Computed values

SiMe3(NEt2) adsorbed on hydroxylated monoclinic HfO2(-111), with 2.3 terminal OH and 2.3 bridging OH per nm², coverage 0.76 per nm², intact by r2SCAN+rVV10 → shortest bond from adsorbate H to surface Hf 2.56 Å, shortest hydrogen bond (O-H···N, from the surface's H to the acceptor) 1.95 Å, largest change in Si-N bond length on adsorption 0.025 Å, largest change in C-H bond length on adsorption 0.015 Å, largest change in Si-C bond length on adsorption -0.013 Å